Calculated properties

| Crystal | Space group | Case | Theory | Remark | Result |
|---|---|---|---|---|---|
| the reaction SiBr3I* → SiBr2I* + Br* on Mo/Si-terminated tetragonal MoSi2(110) | - | - | harmonic transition-state theory on RPBE//rev-vdW-DF2 | the barrier may be too low, as DFT didn't follow the whole path | log10(kf/s⁻¹) at 200 °C 9.2; log10(kf/s⁻¹) at 300 °C 9.8; log10(kf/s⁻¹) at 400 °C 10.2; log10 of the reverse rate constant in s⁻¹ at 300 °C, per site at unit coverages 3.2; log10 of the probability of reaction per surface impingement from the gas at 300 °C 0.0 |
| nitrogen on the oxygen site near the interface of SiO₂ on polar-face Al₀.₂₅Ga₀.₇₅N | - | a-SiO₂/Al₀.₂₅Ga₀.₇₅N(000-1) N-face, interface 2, 2.5 Å into the a-SiO₂, site bonded to 2 Si | TASK | one site in one model; shallow levels aren't counted; includes a wider rearrangement of the stack; a more oxidized form may be more stable | stable defect charge at EF − EV = 0, with EV that of Al₀.₂₅Ga₀.₇₅N 3 e; stable charge state for the Fermi level at the Al₀.₂₅Ga₀.₇₅N conduction band minimum -1 e |
| hydrogen-terminated silicon (110) with one hydrogen atom on each outermost silicon atom | - | surface Si atom (bonded to H and 2 Si, and to O of the adsorbate; 0.2 Å above the adsorbate-free surface's top heavy atom; one of 2 alike) beside reacted N2O (split into N2 (with no bond to the surface) and O (on Si)), surface coverage 0.80 nm⁻² | r2SCAN+rVV10 | other products may be lower | length of the Si–H bond 1.49 Å; minimum bond distance r_min(Si–Si) 2.31 Å; longest Si–Si bond length 2.37 Å; bond length between surface Si and adsorbate O 1.64 Å |
| molybdenum at the [1-10] tilt Σ3 (111) symmetric coincidence-site-lattice grain boundary in BCC W | - | solute coverage of one atom per 0.70 nm² | PBEsol | only its sign in r2SCAN was checked against measurements | change in ideal work of separation per segregant atom, Rice-Wang thermodynamic model, segregant at its most favourable site on either fracture surface (negative if embrittling) -0.27 eV |
| 4H-SiC | P63mc | C on Si's site next to Si on C's site, 4H polytype, charge +1, spin 1/2, on the hexagonal site of C and the quasi-cubic site of Si, about Cs symmetry, nucleus: Si with 1 C at 1.84 Å and 3 Si at 2.21 to 2.27 Å, part of the defect and with the most spin | PBEsol on HSE06 geometries | the isotropic part lacks core polarization | isotropic hyperfine constant a(²⁹Si) -23.7 MHz; axial spin-dipolar term b of the ²⁹Si A-tensor (A∥ = a_iso + 2b) -36.4 MHz |
| zinc blende ZnS | - | Ge substituting for Zn (Ge_{Zn}), defect charge of 0 | r2SCAN | - | mean Bader charge per atom for 4 S atoms lying 2.6 Å from the defect center -0.94 e; mean Bader charge per atom for 11 Zn atoms lying 3.9 Å from the defect center 0.95 e; mean Bader charge per atom for 4 S atoms lying 4.5 Å from the defect center -0.95 e |
| SiMe3(NHSiMe3) adsorbed on bare wurtzite ZnO(10-10) | - | adsorbed without dissociation, 0.54/nm² | r2SCAN+rVV10 | at best metastable, as a reacted form is lower in r2SCAN+rVV10 | E_def(surface) 0.45 eV; energy cost of distorting the adsorbate from its free geometry to its adsorbed geometry 0.54 eV; E_int between the deformed adsorbate and surface -2.73 eV; non-local dispersion part of the adsorption energy -0.66 eV |
| reduced-density amorphous InGaZnO₄ (ρ = 5.53 g cm⁻³) | - | O atom (neighbours Ga at 1.89 Å (which has 5 O), Zn at 2.02 Å (4 O), In at 2.04 Å (5 O)), quenched sample no. 7, free of defects, convolved with a 1 eV broadening function, energies calibrated on the observed peak of ZnO | r2SCAN with a full core hole | not checked against measurements; a learned potential made the glass | absolute height of the 1st of 2 peaks in the oxygen K-edge absorption spectrum 1.03 Mb; cross section at the 2nd of 2 maxima in the O K-edge NEXAFS 0.70 Mb |
| adsorbate-free Ru (0001) facet | - | surface Ru atom (bonded to 9 Ru, and to 2 C of the adsorbate; 0.1 Å above the adsorbate-free surface's top heavy atom; one of 2 alike) beside intact adsorbed RuCp2, surface coverage 0.99 nm⁻² | r2SCAN ΔSCF on r2SCAN+rVV10 geometries | its lab check passed, but had no case like this; partly dissociated, with a bond stretched by over 18% | Ru 3d5/2 BE (vs. EF, one-point calibration to experiment) 279.72 eV; Ru 3d5/2 BE shift from the substrate signal -0.28 eV; initial-state contribution to the Ru 3d5/2 core-level shift relative to the substrate peak -0.32 eV; ΔBE_final(Ru 3d5/2) vs. substrate peak 0.04 eV |
| O-vacancy defect near the interface of an amorphous La₂O₃ film on amorphous HfO₂ | - | 0.5 Å from interface 1 in a-La₂O₃, coordinated by 1 Hf and 3 La | HSE06 | one site in one model; a lower structure may be missing; this method missed its lab check; includes rebonding | Franck–Condon (vertical) transition level from charge +2 to +1, above Ev of a-La₂O₃ 4.62 eV; Franck-Condon shift in the final state of the +2 → +1 charge transition 1.28 eV; Franck–Condon (vertical) transition level from charge +1 to +2, above Ev of a-La₂O₃ 2.02 eV; Franck-Condon shift in the final state of the +1 → +2 charge transition 1.32 eV; mass-weighted displacement ΔQ between charge states +2 and +1 7.1 amu^½ Å |
| Co-for-Al substitution at the Al₃Sc(111)‖bilayer-graphene coincidence interface | - | 1 solute atom/0.87 nm², supercell matching 3:16 surface cells, rotation θ = 30°, ε(graphene) = 1.8%, 1.8% | r2SCAN+rVV10 | not checked against measurements; an idealized interface, with no sites tried inside the graphene | energy change on moving the solute from a substitutional site in bulk Al₃Sc to the most stable segregation site 0.38 eV |
| uncovered Mo(110) substrate | - | one impact of a neutral 35 eV Ar atom, impact along the surface normal, target point offset 0.1 Å from the highest Mo, initial lateral distances 0.10 Å to top Mo and 1.47 Å to subsurface Mo (2.1 Å deep), substrate temperature 0 K, at the time of maximum force on the incident particle | PBEsol on r2SCAN geometries | not checked against measurements; one trajectory, not a mean | potential energy V (zero for the slab at rest with the projectile far away) 24.85 eV |
| aqueous-phase reaction of Si(OH)₃-OH with water that breaks the Si–O bond | - | 1 extra explicit H2O, pure water, associative mechanism | LC-ωPBE-D3(BJ)/SMD//B3LYP-D4 | this method missed its lab check; the change with temperature is unreliable | base-10 logarithm of the per-bond Eyring rate (s⁻¹) in neat water at 80 °C -4.0; base-10 logarithm of the per-bond Eyring rate (s⁻¹) in neat water at 160 °C -2.4 |
| aqueous Ge–Si oxidation reaction between H₂O₂ and the GeH₂(SiH₃)–SiH₃ molecular cluster model of SiGe | - | stepwise oxidative pathway, 1 M etchant, 6 added explicit waters | ωB97M-V/SMD//B3LYP-D4 | this method missed its lab check; the change with temperature is unreliable; a lower path may exist; ωB97M-V's barriers for Ge and SiGe are far above those from measured etch rates | Δ‡G at 80 °C (greatest increase from the reactants or any preceding local minimum) 135.5 kJ/mol; log10 k (Eyring, per bond, k in s⁻¹, 80 °C, 1 M etchant) -7.2 |
| amorphous In-Ga-Zn oxide (In:Ga:Zn = 5:1:3) | - | Zn atom (bonded to 4 O; 3.52 Å from the defect) at an O vacancy (charge 0; the missing O was bonded to 3 In and 1 Zn; nearest metals Zn at 1.7 Å, In at 2.0 Å, In at 2.2 Å, In at 2.8 Å and Zn at 3.0 Å) | HSE06 on r2SCAN geometries | such values missed their lab check; a learned potential made the glass; it may ionize in a larger cell | ⁶⁷Zn quadrupolar coupling constant C_Q 27.3 MHz |
| gas-phase ion-pair formation e⁻ + Sn(NMe2)2 → Sn(NMe2)⁻ + NMe2⁺ (rearranged) + e⁻ | - | - | ωB97M-V//ωB97X-D3(BJ) | not checked against measurements | thermochemical onset at 0 K 7.65 eV |
| the gas-phase dissociative electron attachment e⁻ + AlCl2(iPr-amd) → AlCl2⁻ + iPr-amd | - | iPr-amd: N,N'-diisopropylacetamidinato | r2SCAN-D4//ωB97X-D3(BJ) | not checked against measurements | thermochemical onset at 0 K 3.10 eV |
| cubic OsSi | Pm-3m | isolated 0.42 nm thick (110) slab, number of atomic layers: 2, T: 300 K, transport axis: [1-10] | PBEsol on rescaled r2SCAN geometries | not checked against measurements | Sharvin conductance per width GSh/W at a Fermi-level offset of -0.2 eV 6.37 G₀/nm; Sharvin conductance per width GSh/W at a Fermi-level offset of -0.1 eV 6.30 G₀/nm; Sharvin conductance per width GSh/W at a Fermi-level offset of +0.1 eV 7.51 G₀/nm; Sharvin conductance per width GSh/W at a Fermi-level offset of +0.2 eV 7.17 G₀/nm |
| reaction acac* → CH3C(CH)O* + CH3CO* on Al/Ru-terminated RuAl(110) | - | acac: acetylacetonate | harmonic transition-state theory on optB88-vdW//rev-vdW-DF2 | the same calculation in rev-vdW-DF2 missed its lab check on barriers | log10(kf/s⁻¹) at 200 °C 5.8; log10(kf/s⁻¹) at 300 °C 7.1; log10(kf/s⁻¹) at 400 °C 8.1; log10 of the reverse rate constant in s⁻¹ at 300 °C, per site at unit coverages 3.1 |
| slab model of the monoclinic Hf₀.₅Zr₀.₅O₂ (-111) surface (P21/c, free-standing, 5 cation layers) | - | ordering: alternating Hf/Zr planes, surface substitution: O → 2 F, substitutions per face per cell: 4, cell area: 44 Å² | r2SCAN+rVV10 | not checked against measurements | tensile (+) or compressive (−) surface stress along the cell's 6.73 Å axis -0.38 N/m; surface stress ⊥ 6.73 Å cell edge (+ tensile, − compressive) -1.34 N/m; magnitude of the surface stress fxy (x along the 6.73 Å cell edge) 0.60 N/m |
| α-quartz SiO₂ | P3₂21 | N–Al complex (N_{O}–Al_{Si}), most stable geometry for each charge state | r2SCAN | the pair may not be bound; not checked against measurements | relaxation volume at charge -1, Fermi level at the top of the valence band 12.1 Å^3; Ω_rel for q = -1 with EF at the conduction-band minimum -2.9 Å^3 |
| the gas-phase dissociative electron attachment e⁻ + PCl2(hmds) → PCl(hmds) + Cl⁻ | - | hmds: bis(trimethylsilyl)amido | r2SCAN-D4//ωB97X-D3(BJ) | not checked against measurements | thermochemical onset at 0 K -0.26 eV |
| amorphous In-Zn oxide (In:Zn = 2:1) | - | In atom (bonded to 6 O; 3.76 Å from the defect) at an O vacancy holding one H (charge +1; as H on metal; the missing O was bonded to 3 In; nearest metals In at 2.1 Å, In at 2.2 Å, In at 2.5 Å, Zn at 3.1 Å and Zn at 3.1 Å) | HSE06 on r2SCAN geometries | such values missed their lab check, which had only other elements; a learned potential made the glass | C_Q (e²qQ/h) of ¹¹⁵In 212 MHz |
| substitutionally In-doped MgZnO₂ (Pmc21, 6.25% of Mg sites, 1.3×10²¹ cm⁻³) | - | ordered alloy, periodically repeated neutral dopants, lattice constants fixed at the undoped r2SCAN values, no SOC | r2SCAN | not checked against measurements | Fermi-surface band velocity as a fraction of the undoped band's, corrected for folding by the dopant superlattice 0.92; spectral weight retained by the unfolded band at EF 73 %; In band character at EF 20 %; host band weight on the substitution site before doping (at the Fermi surface) 0.6 % |
| Y₂O₃ (bixbyite), (111) surface, no adsorbates | - | top Y atom (originally bonded to 5 O) carrying 3 Cl and 1 CO (the surface has 3 H on its O atoms), surface area of 1.94 nm² per cell | r2SCAN+rVV10 | a state may be metastable | Bader partial charge on the yttrium atom 2.17 e; total Bader charge on the ligands -2.43 e; outward movement of the Y atom 0.77 Å; shortest Y-surface bond distance, d_min 2.14 Å; number of unbroken bonds between the Y atom and the surface 3 |
| cubic BAs | F-43m | Cd_B substitutional defect at a 90° Shockley partial with B core, Burgers vector 1/6⟨112⟩, line along ⟨110⟩, glide plane (111), core structure: glide set, with the double-period reconstruction, one defect per 13.5 Å of line | r2SCAN | this method missed its lab check in Si; the clean dislocation would itself be charged | binding energy to the dislocation (positive = attractive) for a mid-gap Fermi level, charge state 0 at the core and -1 in the bulk 1.24 eV |
| diffusion of the interstitial B along the coincidence interface of tetragonal MoSi2(110) with N-terminated TiN(111) | - | 4:9 coincidence cell, rotation angle 0.1°, TiN strained by 0.9% and 0.6% | RPBE | the same calculation in r2SCAN missed its lab check; an idealized interface; some host atoms leave their sites in the lowest form | migration activation energy Ea,m parallel to [-111] 2.24 eV; in-plane hopping barrier perpendicular to [-111] 2.24 eV; excess migration barrier over bulk for the easiest direction 0.45 eV; migration barrier in the easiest direction minus the bulk's, plus the segregation energy -2.04 eV |
| amorphous In-Zn oxide (In:Zn = 1:1) | - | O atom (bonded to 1 In and 2 Zn; 2.46 Å from the defect) at an O vacancy (charge 0; the missing O was bonded to 1 In and 3 Zn; nearest metals In at 1.5 Å, Zn at 1.9 Å, Zn at 2.2 Å, Zn at 2.9 Å and Zn at 3.3 Å) | HSE06 on r2SCAN geometries | such values missed their lab check; a learned potential made the glass; the sign means little, as η is near 1 | nuclear quadrupole coupling constant C_Q of ¹⁷O -4.42 MHz |
| β-Ga2O3 | C2/m | P on O's site, on the O site with 3 Ga neighbours at a mean 1.87 Å, net spin 1 μB at charge +2 and 0 μB at charge +1, in a metastable form at charge +2 | HSE06 | one charge is never the lowest (negative U); such values missed their lab check | E(q = +2, Req of q = +1) − E(q = +2, Req of q = +2) 0.98 eV; Huang-Rhys parameter for charge state +2, from the relaxed geometry of charge state +1 25; effective phonon frequency ħΩ for charge state +2 in the +2/+1 configuration coordinate diagram 31 meV; E(q = +1, Req of q = +2) − E(q = +1, Req of q = +1) 1.17 eV; Huang-Rhys parameter for charge state +1, from the relaxed geometry of charge state +2 29; effective phonon frequency ħΩ for charge state +1 in the +2/+1 configuration coordinate diagram 35 meV |
| the gas-phase abstraction Rh(EtCp)(CO)2 + H → Rh(cyclo[C(CH2CH2)CHCHCHCH])(CO)2 + H2 | - | - | transition-state theory with Eckart tunneling on ωB97M-V//ωB97X-D3(BJ) | not checked against measurements | log10 of the fraction of collisions leading to reaction at 100 °C (high-pressure limit) -7.7; log10 of the fraction of collisions leading to reaction at 200 °C (high-pressure limit) -6.6; log10 of the fraction of collisions leading to reaction at 300 °C (high-pressure limit) -5.9; log10 of the fraction of collisions leading to reaction at 400 °C (high-pressure limit) -5.3 |
| bulk Ni | Fm-3m | etch reaction Ni(s) + PF3(g) → Ni(PF3)(g) | r2SCAN+rVV10 | - | ΔE_overall per atom removed 3.09 eV |
| layered hexagonal (held flat) AlN with Mg on 8.33% of the cation sites and Si on 8.33% of the cation sites | - | clamped to the wurtzite phase's (0001) plane at +3% biaxial strain, one quasi-random Al40Mg4Si4N48 cell | r2SCAN | not checked against measurements | a 3.206 Å; lattice constant c 4.259 Å |